DFT results

[r2SCAN on an unrelaxed geometry taken from a crystal] gaseous Fe3(CO)9S2, from the crystalline phase in P1̄ with Z_prim = 2: energy of the S = 7 state relative to the S = 0 state = 1583 kJ/mol